Computed values

Task: estimate the r²SCAN+U result for fredrikssonite (Mg2MnO5B).
Answer: mean Bader basin volume V_Bader of Mg 4.5 Å^3, mean Bader basin volume V_Bader of Mn 7.9 Å^3, mean Bader basin volume V_Bader of B 1.5 Å^3 and mean Bader basin volume V_Bader of O 13.4 Å^3

Task: estimate the r2SCAN result for Mo4GaLi2Cs3O16 in #122.
Answer: mean Bader basin volume V_Bader of Cs 34.2 Å^3, mean Bader basin volume V_Bader of Li 3.0 Å^3, mean Bader basin volume V_Bader of Ga 8.7 Å^3, mean Bader basin volume V_Bader of Mo 11.3 Å^3 and mean Bader basin volume V_Bader of O 18.2 Å^3

Q: What does r2SCAN give for CrAg3O4F in #215?
A: The mean Bader basin volume V_Bader of Ag is 18.5 Å^3, the mean Bader basin volume V_Bader of Cr is 7.2 Å^3, the mean Bader basin volume V_Bader of O is 13.3 Å^3 and the mean Bader basin volume V_Bader of F is 11.6 Å^3.

Task: estimate the r2SCAN result for NbPt2Ge in #51.
Answer: mean Bader basin volume V_Bader of Pt 19.3 Å^3, mean Bader basin volume V_Bader of Nb 12.4 Å^3 and mean Bader basin volume V_Bader of Ge 15.3 Å^3

Task: estimate the r2SCAN result for Ga2ZnPdCa in #119.
Answer: mean Bader basin volume V_Bader of Ca 14.3 Å^3, mean Bader basin volume V_Bader of Pd 22.8 Å^3, mean Bader basin volume V_Bader of Zn 17.2 Å^3 and mean Bader basin volume V_Bader of Ga 19.9 Å^3

Q: What does r2SCAN give for Sr2Pd6SnB in R-3m?
A: The mean Bader basin volume V_Bader of Sr is 18.8 Å^3, the mean Bader basin volume V_Bader of Pd is 21.4 Å^3, the mean Bader basin volume V_Bader of Sn is 22.9 Å^3 and the mean Bader basin volume V_Bader of B is 6.5 Å^3.

Task: estimate the r2SCAN result for CrCaH5 in #62.
Answer: mean Bader basin volume V_Bader of Ca 13.0 Å^3, mean Bader basin volume V_Bader of Cr 10.2 Å^3 and mean Bader basin volume V_Bader of H 7.8 Å^3

Q: What does r²SCAN+U give for Ba2NpRuO6 in Fm-3m?
A: The mean Bader basin volume V_Bader of Ba is 22.6 Å^3, the mean Bader basin volume V_Bader of Np is 15.3 Å^3, the mean Bader basin volume V_Bader of Ru is 10.7 Å^3 and the mean Bader basin volume V_Bader of O is 12.8 Å^3.

Q: What does r2SCAN give for Mo4W3Ta in #47?
A: The mean Bader basin volume V_Bader of Ta is 14.7 Å^3, the mean Bader basin volume V_Bader of W is 16.8 Å^3 and the mean Bader basin volume V_Bader of Mo is 15.7 Å^3.

Q: What does r²SCAN+rVV10 give for Tl2SbI5 in C2/m?
A: The mean Bader basin volume V_Bader of Tl is 36.4 Å^3, the mean Bader basin volume V_Bader of Sb is 22.9 Å^3 and the mean Bader basin volume V_Bader of I is 47.3 Å^3.

Q: What does r²SCAN+U+rVV10 give for FeAgNaCl5 in #15?
A: The mean Bader basin volume V_Bader of Na is 9.4 Å^3, the mean Bader basin volume V_Bader of Ag is 23.2 Å^3, the mean Bader basin volume V_Bader of Fe is 11.3 Å^3 and the mean Bader basin volume V_Bader of Cl is 32.4 Å^3.

Task: estimate the r2SCAN result for V6P2N in C2/m.
Answer: mean Bader basin volume V_Bader of V 10.5 Å^3, mean Bader basin volume V_Bader of P 16.8 Å^3 and mean Bader basin volume V_Bader of N 9.6 Å^3

Task: estimate the r2SCAN result for CdSrK2F6 in #14.
Answer: mean Bader basin volume V_Bader of K 19.8 Å^3, mean Bader basin volume V_Bader of Sr 16.9 Å^3, mean Bader basin volume V_Bader of Cd 14.4 Å^3 and mean Bader basin volume V_Bader of F 17.3 Å^3

Q: What does r2SCAN give for RhNb3Ti4 in #47?
A: The mean Bader basin volume V_Bader of Ti is 11.6 Å^3, the mean Bader basin volume V_Bader of Nb is 21.3 Å^3 and the mean Bader basin volume V_Bader of Rh is 22.5 Å^3.

Q: What does r2SCAN give for AuPt2Ca5 in #140?
A: The mean Bader basin volume V_Bader of Ca is 16.2 Å^3, the mean Bader basin volume V_Bader of Pt is 37.5 Å^3 and the mean Bader basin volume V_Bader of Au is 53.7 Å^3.

Task: estimate the r²SCAN+rVV10 result for NbInOCl4 in #5.
Answer: mean Bader basin volume V_Bader of In 26.9 Å^3, mean Bader basin volume V_Bader of Nb 10.4 Å^3, mean Bader basin volume V_Bader of O 14.6 Å^3 and mean Bader basin volume V_Bader of Cl 28.3 Å^3

Q: What does r2SCAN give for Tl2PF6Cl in #166?
A: The mean Bader basin volume V_Bader of Tl is 32.4 Å^3, the mean Bader basin volume V_Bader of P is 2.1 Å^3, the mean Bader basin volume V_Bader of Cl is 34.8 Å^3 and the mean Bader basin volume V_Bader of F is 13.6 Å^3.

Q: What does r²SCAN+U give for Mn2BiLaO6 in #26?
A: The mean Bader basin volume V_Bader of La is 17.4 Å^3, the mean Bader basin volume V_Bader of Bi is 16.7 Å^3, the mean Bader basin volume V_Bader of Mn is 7.8 Å^3 and the mean Bader basin volume V_Bader of O is 12.2 Å^3.

Task: estimate the r²SCAN+rVV10 result for Fr3Sb2Br9 in #164.
Answer: mean Bader basin volume V_Bader of Fr 43.8 Å^3, mean Bader basin volume V_Bader of Sb 20.1 Å^3 and mean Bader basin volume V_Bader of Br 39.0 Å^3

Task: estimate the r²SCAN+rVV10 result for RhHgKCl6 in #163.
Answer: mean Bader basin volume V_Bader of K 21.4 Å^3, mean Bader basin volume V_Bader of Hg 20.5 Å^3, mean Bader basin volume V_Bader of Rh 13.1 Å^3 and mean Bader basin volume V_Bader of Cl 30.7 Å^3

Task: estimate the r2SCAN result for IrLi2NaCl6 in #146.
Answer: mean Bader basin volume V_Bader of Na 9.0 Å^3, mean Bader basin volume V_Bader of Li 3.7 Å^3, mean Bader basin volume V_Bader of Ir 15.0 Å^3 and mean Bader basin volume V_Bader of Cl 28.9 Å^3

Task: estimate the r²SCAN+rVV10 result for CsRbSiTeSe2 in C2/m.
Answer: mean Bader basin volume V_Bader of Cs 40.2 Å^3, mean Bader basin volume V_Bader of Rb 30.1 Å^3, mean Bader basin volume V_Bader of Si 11.1 Å^3, mean Bader basin volume V_Bader of Te 54.2 Å^3 and mean Bader basin volume V_Bader of Se 42.3 Å^3

Task: estimate the r²SCAN+rVV10 result for rock-salt TlCl in #225.
Answer: mean Bader basin volume V_Bader of Tl 32.1 Å^3 and mean Bader basin volume V_Bader of Cl 32.3 Å^3

Task: estimate the r2SCAN result for GaPdRhZr in #216.
Answer: mean Bader basin volume V_Bader of Zr 12.6 Å^3, mean Bader basin volume V_Bader of Rh 19.4 Å^3, mean Bader basin volume V_Bader of Pd 18.2 Å^3 and mean Bader basin volume V_Bader of Ga 14.0 Å^3